| Formula | Case | Functional | Remark | 0 K thermochemical threshold energy [eV] |
|---|---|---|---|---|
| ion-pair production in the gas phase (e + TaF3Cl → TaF3⁺ + Cl⁻ + e) | - | ωB97M-V//ωB97X-D3(BJ) | not checked against measurements | 8.78 |
| the gas-phase dissociative ionization e⁻ + RhCp(CO)(OH2) → Rh(CO)(OH2) + Cp⁺ + 2 e⁻ | - | ωB97M-V//ωB97X-D3(BJ) | not checked against measurements | 11.10 |
| gas-phase reaction e + CH2SH → H2CS + H⁺ + 2e | parent molecule: sulfanylmethyl radical | ωB97M-V//ωB97X-D3(BJ) | not checked against measurements | 15.33 |
| the gas-phase dissociative electron attachment e⁻ + RuBr2(CO)2 → RuBr(CO)2⁻ + Br | - | r2SCAN-D4//ωB97X-D3(BJ) | not checked against measurements | -0.12 |
| dissociative attachment process e + RuF2(CO)2 → F⁻ + RuF(CO)2 in the gas phase | - | PBE0-D3(BJ)//ωB97X-D3(BJ) | not checked against measurements; a ground state's spin is unsure | -0.02 |
| gas-phase electron-impact dissociative ionization e + IrF3 → IrF2⁺ + F + 2e | - | CCSD(T)//ωB97X-D3(BJ) | not checked against measurements | 13.60 |
| the gas-phase ion-pair formation e⁻ + Zn(CH2Ph)Cl → ZnCl⁻ + CH2Ph⁺ + e⁻ | - | PBE0-D3(BJ)//ωB97X-D3(BJ) | not checked against measurements | 7.73 |
| gas-phase reaction e + MoF2Cl3 → MoFCl3 + F⁺ + 2e | - | ωB97M-V//ωB97X-D3(BJ) | not checked against measurements | 20.84 |